[ωB97M(2) with measured sublimation enthalpies] reaction MoO2(acac)2(g) + 1/4 O2(g) → Mo(s) + 7/2 CH3CHO(g) + 3 CO(g), acac: acetylacetonate (remark: the same calculation in ωB97M-V missed its lab check): reaction enthalpy ΔH at T = 298 K = 3.55 eV
[ωB97M-V with measured sublimation enthalpies and rev-vdW-DF2's formation energy of the solid] the reaction Pt(CH2CHCH2)2(g) + SiH4(g) → PtSi(s) + 2 CH3CHCH2(g) + H2(g) (remark: this method missed its lab check): reaction enthalpy ΔH at T = 298 K = -3.78 eV
[ωB97M(2) with measured sublimation enthalpies] reaction Rh(acac)(CO)2(g) + 19/4 O2(g) → Rh(s) + 3 CO2(g) + 4 CO(g) + 7/2 H2O(g), acac: acetylacetonate (remark: the same calculation in ωB97M-V missed its lab check): reaction enthalpy ΔH at T = 298 K = -18.27 eV
[ωB97M(2) with measured sublimation enthalpies and rev-vdW-DF2's formation energy of the solid] reaction Ni(EtCp)2(g) + Si2H6(g) → NiSi2(s) + 2 cyclo[C(CCH2)CHCHCHCH](g) + 6 H2(g) (remark: the same calculation in ωB97M-V missed its lab check): reaction enthalpy ΔH at T = 298 K = 4.57 eV
[ωB97M(2) with measured sublimation enthalpies and rev-vdW-DF2's formation energy of the solid] reaction Co(acac)3(g) + SiH4(g) → CoSi(s) + 9/4 CH3CHCHC(CH3)O(g) + 15/4 CO(g) + 7/2 H2(g), acac: acetylacetonate (remark: the same calculation in ωB97M-V missed its lab check): reaction enthalpy ΔH at T = 298 K = 3.58 eV
[ωB97M(2) with measured sublimation enthalpies and rev-vdW-DF2's formation energy of the solid] the reaction [NiCl2]2(g) + 4 SiHCl3(g) → Ni2Si(s) + 3 SiCl4(g) + 4 HCl(g) (remark: the same calculation in ωB97M-V missed its lab check): reaction enthalpy ΔH at T = 298 K = -2.41 eV
[ωB97M-V with measured sublimation enthalpies] reaction Ru(tmm)(CO)3(g) + CH3OH(g) → Ru(s) + CH3C(CH2)CH3(g) + HCHO(g) + 3 CO(g), tmm: trimethylenemethane (remark: this method missed its lab check): reaction enthalpy ΔH at T = 298 K = 0.85 eV
[ωB97M(2) with measured sublimation enthalpies and rev-vdW-DF2's formation energy of the solid] reaction TaCp(CO)4(g) + 2 SiH3N(CH3)2(g) → TaSi2(s) + 2 CH3NCH2(g) + 5/3 CH3CCH(g) + 4 CO(g) + 19/6 H2(g) (remark: the same calculation in ωB97M-V missed its lab check): reaction enthalpy ΔH at T = 298 K = 5.87 eV